First-principles data

Formula, Symmetry, Functional, CIELAB lightness, a* value, b*, Metric chroma C*_ab
orthorhombic Y₂Ag₂Sn₃, Cmcm, r2SCAN, 78, 2, -2, 3